First-principles data

a single adatom of Cu on Ru(0001) with one quarter of its top-layer sites taken by Ir was studied in r²SCAN+rVV10 (remark: not checked against measurements; the added element's arrangement is assumed), where its hopping diffusion barrier in the easiest direction equals 0.165 eV. an isolated Fe adatom on Mo(110) was studied in RPBE (remark: the same calculation in r2SCAN+rVV10 missed its lab check on barriers), where its hopping diffusion barrier in the easiest direction equals 0.394 eV. a single adsorbed cobalt atom on (111)-oriented copper strained 1.5% in biaxial tension was studied in PBEsol (remark: not checked against measurements), where its hopping diffusion barrier in the easiest direction equals 0.055 eV. Within r²SCAN+rVV10, a single Cu adatom on a coherently strained W bilayer on a substrate of Ta(110) (remark: not checked against measurements; the added element's arrangement is assumed) is found to have a hopping diffusion barrier in the easiest direction of 0.370 eV. Within r²SCAN+rVV10, a single S adatom on Pt(111) (remark: this method missed its lab check on barriers; the program warned about an electronic state) is found to have a hopping diffusion barrier in the easiest direction of 0.764 eV. one Cu atom adsorbed on clean p(2×2)-reconstructed Si(100) with asymmetric dimers was studied in PBEsol (remark: the same calculation in r2SCAN+rVV10 missed its lab check on barriers; the search for paths was incomplete; the adatom is metastable, as it's lower once it enters or rearranges the surface; it may sink or react before it hops), where its hopping diffusion barrier in the easiest direction equals 0.622 eV and its hopping diffusion barrier in the second easiest direction equals 0.689 eV. Within rev-vdW-DF2, a single Mn adatom on θ-TaN(0001), with a full layer of NH in the places of the next N (remark: the same calculation in r2SCAN+rVV10 missed its lab check on barriers; an idealized termination) is found to have a hopping diffusion barrier in the easiest direction of 0.852 eV. an isolated Ir adatom on Rh(100) was studied in RPBE (remark: the same calculation in r2SCAN+rVV10 missed its lab check on barriers; functionals disagree on its spin), where its hopping diffusion barrier in the easiest direction equals 1.076 eV and its barrier for exchange with a surface atom equals 0.817 eV. Within r²SCAN+rVV10, one Ir atom adsorbed on clean p(2×2)-reconstructed Ge(100) with asymmetric dimers (remark: this method missed its lab check on barriers; a lower site may have been missed; the adatom is metastable, as it's lower once it enters or rearranges the surface; it may sink or react before it hops) is found to have a hopping diffusion barrier in the easiest direction of 0.967 eV and a hopping diffusion barrier in the second easiest direction of 1.262 eV. Within RPBE, a single Mo adatom on Co(0001) with Cu in a quarter of its top layer (remark: not checked against measurements; functionals disagree on its spin; the added element's arrangement is assumed) is found to have a hopping diffusion barrier in the easiest direction of 0.973 eV and a barrier for exchange with a surface atom of 1.524 eV. a single W adatom on W(110) with Ti in a quarter of its top layer was studied in PBEsol (remark: not checked against measurements; the added element's arrangement is assumed), where its hopping diffusion barrier in the easiest direction equals 1.573 eV. Within HSE06//r²SCAN+rVV10, a lone W ad-atom directly on MgO(100), with no layer in between (remark: the same calculation in r2SCAN+rVV10 missed its lab check on barriers; assumes that the spin changes freely along the path) is found to have a hopping diffusion barrier in the easiest direction of 0.822 eV.